Calculated properties

According to r²SCAN, an indium(0 0 1) slab (I-43d) (5.6 Å thick film) has an average nearest-neighbor distance of 3.048 angstrom, a slab thickness between the outermost nuclei of 4.776 angstrom and a shortest nearest-neighbor distance of 3.031 angstrom.

According to GGA-PBE, the (11-20) surface of InYAl2N4 (P3m1) (5.1 Å film) has an average nearest-neighbor distance of 1.933 angstrom, a slab thickness between the outermost nuclei of 3.863 angstrom and a shortest nearest-neighbor distance of 1.804 angstrom.

At the GGA-PBE level, a manganese bismuth(11-20) slab (P63/mmc) (8.6 Å thick film) shows an average nearest-neighbor distance of 2.820 angstrom, a slab thickness between the outermost nuclei of 6.649 angstrom and a shortest nearest-neighbor distance of 2.815 angstrom.

At the GGA-PBEsol level, the (010) surface of CaZnF4 (Cmmm) (10.6 Å film) shows an average nearest-neighbor distance of 2.070 angstrom, a slab thickness between the outermost nuclei of 9.566 angstrom and a shortest nearest-neighbor distance of 1.957 angstrom.

According to PBE+D3(BJ), a sheet of Sb2Se2Te (R-3m) (3 layers) has an average nearest-neighbor distance of 2.873 angstrom, a distance between the outermost atomic planes of 26.27 angstrom and a mean interlayer distance of 9.568 angstrom.

At the GGA-PBE level, the (010) surface of MgZn3O4 (Amm2) (7.9 Å film) shows an average nearest-neighbor distance of 1.904 angstrom, a slab thickness between the outermost nuclei of 6.961 angstrom and a shortest nearest-neighbor distance of 1.855 angstrom.

According to GGA-PBEsol, a chromium tantalate(1 1 0) slab (I41md) (4.7 Å thick film) has an average nearest-neighbor distance of 1.869 angstrom, a slab thickness between the outermost nuclei of 4.264 angstrom and a shortest nearest-neighbor distance of 1.857 angstrom.

According to GGA-PBEsol, a Li2AgF6(1 0 0) slab (P42/mnm) (4.7 Å thick film) has an average nearest-neighbor distance of 1.893 angstrom, a slab thickness between the outermost nuclei of 4.291 angstrom and a shortest nearest-neighbor distance of 1.825 angstrom.

According to GGA-PBE, an ordered In0.5Ga0.5P(11-20) slab (R-3m) (7.6 Å thick film) has an average nearest-neighbor distance of 2.455 angstrom, a slab thickness between the outermost nuclei of 6.081 angstrom and a shortest nearest-neighbor distance of 2.368 angstrom.

According to GGA-PBEsol, an Ag2InN2I(1 0 0) slab (I-4m2) (6.4 Å thick film) has an average nearest-neighbor distance of 2.291 angstrom, a slab thickness between the outermost nuclei of 4.358 angstrom and a shortest nearest-neighbor distance of 2.080 angstrom.

At the GGA-PBEsol level, a zirconium disulfide(0 1 0) slab (P21/c) (6.3 Å thick film) shows an average nearest-neighbor distance of 2.415 angstrom, a slab thickness between the outermost nuclei of 4.994 angstrom and a shortest nearest-neighbor distance of 2.347 angstrom.

According to GGA-PBEsol, an ordered CsBr0.5Cl0.5(11-20) slab (R-3m) (7.5 Å thick film) has an average nearest-neighbor distance of 3.430 angstrom, a slab thickness between the outermost nuclei of 5.065 angstrom and a shortest nearest-neighbor distance of 3.386 angstrom.

According to GGA-PBE, an ordered PbS0.4Se0.6(1 1 0) slab (C2/m) (4.1 Å thick film) has an average nearest-neighbor distance of 2.734 angstrom, a slab thickness between the outermost nuclei of 2.827 angstrom and a shortest nearest-neighbor distance of 2.662 angstrom.

According to GGA-PBE, an InAl2P3(11-20) slab (P3m1) (8.0 Å thick film) has an average nearest-neighbor distance of 2.385 angstrom, a slab thickness between the outermost nuclei of 6.827 angstrom and a shortest nearest-neighbor distance of 2.332 angstrom.

At the GGA-PBE level, a Ge2BiSbTe5(0 1 0) slab (Cm) (12.3 Å thick film) shows an average nearest-neighbor distance of 2.830 angstrom, a slab thickness between the outermost nuclei of 10.04 angstrom and a shortest nearest-neighbor distance of 2.744 angstrom.

According to GGA-PBEsol, a B2 nickel monoaluminide(1 1 0) slab (8.1 Å thick film) has an average nearest-neighbor distance of 2.431 angstrom, a slab thickness between the outermost nuclei of 6.223 angstrom and a shortest nearest-neighbor distance of 2.388 angstrom.

At the GGA-PBEsol level, a (111) thin film of NbCd3 (about 12 Å thick, with lead in place of the outermost cadmium) shows an average nearest-neighbor distance of 2.953 angstrom, a distance between the outermost atomic planes of 10.38 angstrom and a nearest-neighbour distance from a substitution site to the rest of the slab of 3.023 angstrom.

At the GGA-PBEsol level, a Sr2AuC(0 0 1) slab (Cmcm) (12.5 Å thick film) shows an average nearest-neighbor distance of 2.669 angstrom, a slab thickness between the outermost nuclei of 10.21 angstrom and a shortest nearest-neighbor distance of 2.479 angstrom.

At the r²SCAN+D3(BJ) level, an atomically thin sheet of Hf3SSe3Te2 (Cm) (2-layer stack) shows an average nearest-neighbor distance of 2.665 angstrom, a distance between the outermost atomic planes of 9.786 angstrom and a mean interlayer distance of 6.443 angstrom.

According to r²SCAN, the (101) surface of ThCr2Si2-type BaRh2As2 (I4/mmm) (11.5 Å film) has an average nearest-neighbor distance of 2.580 angstrom, a slab thickness between the outermost nuclei of 10.58 angstrom and a shortest nearest-neighbor distance of 2.348 angstrom.

At the LDA level, the (100) surface of IrSbS (Pmn21) (9.6 Å film) shows an average nearest-neighbor distance of 2.370 angstrom, a slab thickness between the outermost nuclei of 7.858 angstrom and a shortest nearest-neighbor distance of 2.213 angstrom.

According to GGA-PBEsol, a chalcopyrite silver indium sulfide(1 1 0) slab (8.2 Å thick film) has an average nearest-neighbor distance of 2.431 angstrom, a slab thickness between the outermost nuclei of 7.025 angstrom and a shortest nearest-neighbor distance of 2.368 angstrom.

According to GGA-PBEsol, the (110) surface of TiNb (I41/amd) (6.8 Å film) has an average nearest-neighbor distance of 2.695 angstrom, a slab thickness between the outermost nuclei of 4.396 angstrom and a shortest nearest-neighbor distance of 2.680 angstrom.

At the r²SCAN level, the (110) surface of ZrPtSn (F-43m) (9.1 Å film) shows an average nearest-neighbor distance of 2.677 angstrom, a slab thickness between the outermost nuclei of 7.172 angstrom and a shortest nearest-neighbor distance of 2.589 angstrom.

At the GGA-PBE level, the (10-11) surface of SrAg4As2 (R-3m) (7.9 Å film) shows an average nearest-neighbor distance of 2.699 angstrom, a slab thickness between the outermost nuclei of 7.422 angstrom and a shortest nearest-neighbor distance of 2.560 angstrom.

At the GGA-PBEsol level, an AlPb(1 0 0) slab (C2/m) (21.1 Å thick film) shows an average nearest-neighbor distance of 2.967 angstrom, a slab thickness between the outermost nuclei of 18.77 angstrom and a shortest nearest-neighbor distance of 2.774 angstrom.

At the GGA-PBEsol level, the (11-20) surface of AuInSn (R-3m) (4.7 Å film) shows an average nearest-neighbor distance of 2.803 angstrom, a slab thickness between the outermost nuclei of 2.498 angstrom and a shortest nearest-neighbor distance of 2.793 angstrom.

At the GGA-PBEsol level, an ordered Hf0.5Ti0.5Si2(0 1 0) slab (Amm2) (7.2 Å thick film) shows an average nearest-neighbor distance of 2.486 angstrom, a slab thickness between the outermost nuclei of 5.945 angstrom and a shortest nearest-neighbor distance of 2.375 angstrom.

According to GGA-PBEsol, a HfZr2N3(10-10) slab (P-3m1) (8.3 Å thick film) has an average nearest-neighbor distance of 2.141 angstrom, a slab thickness between the outermost nuclei of 7.027 angstrom and a shortest nearest-neighbor distance of 2.030 angstrom.

At the GGA-PBE level, a rock salt cesium chloride(0 0 1) slab (3.5 Å thick film) shows an average nearest-neighbor distance of 3.530 angstrom, a slab thickness between the outermost nuclei of 0.000 angstrom and a shortest nearest-neighbor distance of 3.530 angstrom.

At the GGA-PBEsol level, a NbW3(0 1 0) slab (Cmmm) (4.5 Å thick film) shows an average nearest-neighbor distance of 2.593 angstrom, a slab thickness between the outermost nuclei of 2.370 angstrom and a shortest nearest-neighbor distance of 2.532 angstrom.

At the GGA-PBEsol level, the (001) surface of MgAg2 (Cmcm) (9.5 Å film) shows an average nearest-neighbor distance of 2.823 angstrom, a slab thickness between the outermost nuclei of 7.370 angstrom and a shortest nearest-neighbor distance of 2.816 angstrom.